HISS predicts that Mg on Ga's site in β-Ga2O3 [C2/m] (on the Ga site with 6 O neighbours at a mean 2.00 Å, net spin 1 μB at charge 0 and 0 μB at charge -1) (remark: this level is far from its measurements; such values missed their lab check) has a relaxation energy (charge 0, from the geometry of charge -1) of 1.37 eV, a Huang Rhys factor (charge 0, from the geometry of charge -1) of 36, an effective phonon energy (charge 0, along the 0/-1 configuration coordinate) of 33 meV, a relaxation energy (charge -1, from the geometry of charge 0) of 1.54 eV, a Huang Rhys factor (charge -1, from the geometry of charge 0) of 36 and an effective phonon energy (charge -1, along the 0/-1 configuration coordinate) of 38 meV.

harmonic transition-state theory on rev-vdW-DF2 predicts that MoO<sub>2</sub>I(ads) → MoO<sub>2</sub>(ads) + I(ads) on Si-terminated tetragonal MoSi<sub>2</sub>(112) (remark: this method missed its lab check on barriers; the surface itself rearranges) has a log10 of the forward rate constant in s⁻¹ (200 °C) of 11.6, a log10 of the forward rate constant in s⁻¹ (300 °C) of 11.7, a log10 of the forward rate constant in s⁻¹ (400 °C) of 11.8 and a log10 of the backward rate constant in s⁻¹ (300 °C, per site at unit coverages) of 10.8.

RPBE//rev-vdW-DF2 gives the step in which adsorbed TaI<sub>5</sub> and adsorbed SiCl<sub>3</sub> react to give adsorbed TaI<sub>4</sub> and adsorbed SiCl<sub>3</sub>I on Si-terminated TaSi<sub>2</sub>(10-12) (remark: the barrier may be far too high, as the path may not begin at the reactant's lowest pose; only an estimate, as no saddle converged; further bonds break past the saddle) an activation barrier from the separately adsorbed reactants of 1.15 eV.

transition-state theory on PBE0-D3(BJ) predicts that the gas-phase reaction TiEt(NMe2)3 → TiH(NMe2)3 + C2H4 (remark: not checked against measurements) has a log10 of the high-pressure rate constant in s⁻¹ (200 °C) of -5.3, a log10 of the high-pressure rate constant in s⁻¹ (300 °C) of -2.1 and a log10 of the high-pressure rate constant in s⁻¹ (400 °C) of 0.1.

r2SCAN-D4//ωB97X-D3(BJ) predicts that gaseous [CuH]2 (name: copper monohydride dimer) (remark: not checked against measurements; the double hybrid and the other functionals disagree) has a vertical ionization energy of 8.32 eV.

r2SCAN-D4//ωB97X-D3(BJ) predicts that the gas-phase dissociative ionization e⁻ + IrF2(OH) → IrF2⁺ + OH + 2 e⁻ (remark: not checked against measurements) has a thermochemical threshold energy at 0 K of 13.18 eV.

HSE06 on r2SCAN geometries predicts that an O atom (bonded to 1 In and 2 Ga; 3.80 Å from the defect) at interstitial H (charge -1; as H on metal; nearest metals Ga at 1.6 Å, Ga at 2.5 Å, Ga at 2.5 Å, In at 2.9 Å and Ga at 3.2 Å) in amorphous In-Ga-O with In:Ga = 1:1 (remark: such values missed their lab check; a learned potential made the glass; usually not the lowest form at this charge) has a quadrupole coupling C_Q of ¹⁷O of 5.50 MHz.

RPBE on r2SCAN+rVV10 geometries predicts that Nb adatom on freestanding h-BN monolayer with one missing hexagonal ring (six atoms) (remark: the same calculation in r2SCAN+rVV10 missed its lab check) has a binding energy (at its deepest site, against the free atom, positive if bound) of 6.86 eV and an energy relative to an adatom on the pristine sheet (at its deepest site) of -6.39 eV.